[PBEsol ΔSCF on r2SCAN+rVV10 geometries] bare W(110), surface W atom (bonded to 10 W, and to 2 C of the adsorbate; level with the adsorbate-free surface's top heavy atom) beside intact adsorbed hexafluoroacetylacetone (enol), coverage 0.88 per nm² (remark: its lab check passed, but had no case like this): W 4f7/2 core-level binding energy relative to EF (calibrated against one experimental peak) = 31.02 eV, tungsten 4f7/2 core-electron binding energy shift (ΔCEBE) from the same level in the substrate = -0.37 eV
[LAK ΔSCF on r2SCAN geometries] amorphous HfO2 between W(110) electrodes with 6.2 more O per nm², W atom (bonded to 3 O at 2.15 to 2.49 Å and 8 W at 2.64 to 3.39 Å; 0.3 Å outside the electrode's outer plane) in a stack (remark: atoms' shifts narrowly missed their lab check; one small model of the interface; the stack has a lower, rebuilt form): W 4f7/2 core-level binding energy referenced to EF and calibrated against one experimental peak = 31.82 eV, W 4f core-level shift (CLS) with respect to the mean line inside the electrode = 0.67 eV
[PBEsol ΔSCF on r2SCAN+rVV10 geometries] pristine α-Al2O3(0001), W atom (bonded to 6 C) of intact adsorbed W(CO)6, at a coverage of 0.73/nm² (remark: its lab check passed, but had no case like this; its calibration, in a metal, may not carry over; less sure, as electrons probably drifted into a level that the hole pulls down; less sure for a transition metal in a compound): W 4f7/2 core ionization energy (relative to the vacuum level of the surface with no adsorbate, calibrated using one experimental peak) = 38.86 eV